DFT results

According to r2SCAN+rVV10, Pmc21 ScAlN2(110) on Fm-3m Pd(110) (remark: this method missed its lab check) has a zero-frequency relative permittivity of the film in the normal direction of 10.3.